Simulation summary

[transition-state theory on rev-vdW-DF2//r²SCAN+rVV10] OH-terminated amorphous SiO2 (4.1 OH nm⁻²), reaction [C4H10O2Si]H* + HfCl4 → [C4H10O2Si]HfCl3* + HCl at a full inhibitor layer of butyltrihydroxysilane (bound by Si(nBu)(OH)3 + H* → SiC4H11O2* + H2O; 2.8 per nm²), less one molecule per cell,, supercell area 1.45 nm², p_gas = 10 Pa (remark: not checked against measurements; one patch of a glass that a learned potential made; the slab has a lower form; with estimated vibrations): log10 of the site-normalised net rate (s⁻¹) at 150 °C, parallel reactions not considered = 4.1, log10 of the site-normalised net rate (s⁻¹) at 250 °C, parallel reactions not considered = 4.1, log10 of the site-normalised net rate (s⁻¹) at 350 °C, parallel reactions not considered = 4.1